Computed values

## cesium silver oxide Cs$_3$AgO [P6$_3$/mmc]
DFT (r2SCAN) results
theoretical density: 4.27 g/cc
energy relative to competing phases: 28 meV/atom
E$_{coh}$ per atom: 2.23 eV/atom

## MgAlPO [Pnma]
r2SCAN+rVV10 results
theoretical density: 2.72 g/cc
energy relative to competing phases: 86 meV/atom
E$_{coh}$ per atom: 4.78 eV/atom

## TlNdVN3 [P21/c], no spin
DFT (r2SCAN) results
theoretical density: 7.81 g/cc

## vanadium manganese carbide VMn$_3$C [P4/mmm]
DFT (r2SCAN) results
theoretical density: 6.13 g/cc
energy relative to competing phases: 84 meV/atom
E$_{coh}$ per atom: 4.57 eV/atom
Fermi-level density of states: 0.44 per eV per atom

## GeMo$_2$O$_7$ [P2/c]
r2SCAN+rVV10 results
theoretical density: 4.94 g/cc
energy relative to competing phases: 134 meV/atom
E$_{coh}$ per atom: 5.53 eV/atom

## mercury manganese fluoride Hg$_2$MnF$_6$ [C2/c]
r2SCAN+U+rVV10 results
theoretical density: 7.76 g/cc
energy relative to competing phases: 21 meV/atom

## scandium rhodium telluride ScRhTe$_3$ [P-31c], NSP calculation
r2SCAN+rVV10 results
theoretical density: 6.46 g/cc
E$_{coh}$ per atom: 4.37 eV/atom
Fermi-level density of states: 0.056 per eV per atom

## manganese aluminum germanide Mn$_4$AlGe [Amm2]
DFT (r2SCAN) results
theoretical density: 6.29 g/cc
energy relative to competing phases: 32 meV/atom
E$_{coh}$ per atom: 3.58 eV/atom
Fermi-level density of states: 0.39 per eV per atom

## tantalum niobium selenide TaNb$_2$Se$_5$ [P2$_1$/m]
r2SCAN+rVV10 results
theoretical density: 7.44 g/cc
energy relative to competing phases: -7 meV/atom
E$_{coh}$ per atom: 5.44 eV/atom
Fermi-level density of states: 0.34 per eV per atom

## silver sulfide Ag$_5$S$_3$ [P2$_1$/m]
r2SCAN+rVV10 results
theoretical density: 5.98 g/cc
energy relative to competing phases: 87 meV/atom
E$_{coh}$ per atom: 3.15 eV/atom

## mohite (dicopper tin trisulfide)
r2SCAN+rVV10 results
theoretical density: 4.80 g/cc
energy relative to competing phases: 21 meV/atom
E$_{coh}$ per atom: 3.92 eV/atom
expt.: density = 4.708 g/cm³ (monoclinic, single crystal, X-ray density)

## palladium tetrafluoride [C2]
r2SCAN+rVV10 results
theoretical density: 5.04 g/cc
E$_{coh}$ per atom: 2.98 eV/atom